[a mean-field microkinetic model on rev-vdW-DF2 (worse than guessing on published processes)] thermal ALD cycle Ru(chd)(CO)₃ / purge / (CH₃)₂NNH₂ / purge for Ru on Ru(0001), doses: 10 Pa for 2 s then 100 Pa for 10 s, with 5 s purges, chd: 1,3-cyclohexadiene (remark: this model missed its lab check; the model has no sink for the precursor's carbon, so any that stays limits growth; by-products leave only because the model's crowding weakens their binding; unlimited, CVD-like growth from an endless supply of gas, with solid C favoured): net Ru atom uptake per ALD cycle at 300 °C = 3200 atoms/nm²